First-principles data

When an ultrathin sheet of monoclinic ordered In0.5Ga0.5S [Cm, no. 8] (1 monolayer) is calculated with HSE03, the theoretical E_g is 2.5 eV.
When an ultrathin sheet of monoclinic Pt3Ti2S5Se5 [Cm, no. 8] (1 monolayer) is calculated with r2SCAN (remark: doubtful), the IP is 6.0 eV.
When neutral V_N (site 4 of 5) in rhombohedral NbZr3HfN5 [R3m, no. 160] (30-site supercell) is calculated with r2SCAN, the mean outward NN displacement Δr around the defect is 0.044 angstrom and the max. displacement of host atoms is 0.135 angstrom.
We ran PBEsol on Sn2HgS3 [I4/mmm] and found that its volume per atom is 22 Å³ per atom.
When neutral V_Ga (site 1 of 2) in tetragonal manganese gallium oxide [I-4, no. 82] (35-site supercell) is calculated with r2SCAN, the total magnetization of the cell is 22 μ_B and the highest spin magnetic moment among all atomic sites is 4.234 μ_B.
We ran HSE12 on Ni_Al in hexagonal AlTi4C3 [P6_3/mmc, no. 194] (dopant: Ni, 16.7%) and found that its electronic density of states near the Fermi level (within about 0.4 eV) is 0.213 states/eV per atom.
When C54-titanium disilicide (110) (thickness t = 6.2 Å) is calculated with rMS-RPBEl (remark: doubtful: it includes the strain energy of another functional's geometry), the E_surf is 2.1 J/m^2.
We ran PBEsol on neutral Va_Ga (13-fold site) in orthorhombic Ga6V6Hf [Immm, no. 71] (26-atom simulation cell, with respect to the elemental phases) (remark: doubtful: it relaxed to a cell whose proportions differ from the given one's by over 8%) and found that its formation energy is 3.2 eV.
We ran PBEsol on monoclinic V2Zn2MgO8 [C2/m, no. 12] and found that its static k value is 12. Experiment gives V2Zn2MgO8 (phase not stated) a static permittivity of 8.1 (ceramic, microwave frequency).
When tetragonal Zn3CoTi4 (110) [P4/mmm, no. 123] (thickness t = 4.3 Å) is calculated with r2SCAN (remark: doubtful), the electron work function is 4.3 eV.
When Si_Sb in tetragonal Sr2Ba2Sb2O [I4/mmm, no. 139] (1 of 10 replaced) is calculated with PBEsol (remark: doubtful), the ΔE_sub is 2.5 eV.
When rhombohedral CrV3Se8 [R-3m, no. 166] is calculated with rVV10, the ΔE_f is -0.6 eV atom⁻¹.
When monoclinic VTaMgO6 [Cm, no. 8] is calculated with PET-OMAD-S (machine-learned potential), the highest Γ-point phonon frequency of the simulation cell is 902.5 1/cm.
When O_N in tetragonal NiLa2N2 [I4/mmm, no. 139] (1 of 10 replaced) is calculated with r2SCAN, the cell parameter a is 3.745 angstrom, the unit cell dimension c is 12.08 angstrom, the d_avg (doped site to nearest atom) is 1.914 angstrom and the lattice volume change on a per-atom basis is -0.528 %.
We ran optB88-vdW on Hf6NiTe2 [P31m] and found that its electronic density of states near the Fermi level (within about 0.4 eV) is 0.633 states/eV per atom.
We ran HSE06 on Mo_Cr in tetragonal Al6CrHf [P4/mmm, no. 123] (1 of 4 replaced) and found that its electronic density of states near the Fermi level (within about 0.4 eV) is 0.237 states/eV per atom, its DOS spin polarization near E_F is -28.32 %, its total magnetization of the cell is 9.294 μ_B and its highest spin magnetic moment among all atomic sites is 3.518 μ_B.